Computed values

| Crystal | Case | Method | Remark | log10 of the site-normalised net rate (s⁻¹) at 150 °C, parallel reactions not considered | log10 of the site-normalised net rate (s⁻¹) at 250 °C, parallel reactions not considered | log10 of the site-normalised net rate (s⁻¹) at 350 °C, parallel reactions not considered | log10 of the site-normalised net rate (s⁻¹) at 450 °C, parallel reactions not considered |
|---|---|---|---|---|---|---|---|
| dried non-crystalline SiO₂ featuring exposed, strained Si sites and free OH groups at an areal density of 1.4 nm⁻² | reaction Si3H8 → SiH(SiH3)2* + H* (opening one of the surface's Si-O bonds), surface cell area 1.45 nm², p = 10 Pa | transition-state theory on HSE06-D3(BJ)//r2SCAN+rVV10 | r2SCAN+rVV10 missed its lab check on sticking probabilities; one patch of a glass that a learned potential made; the product can fall back, so it assumes a further step that takes 1 s; the slab has a lower form | 0.4 | 0.1 | -0.2 | -1.0 |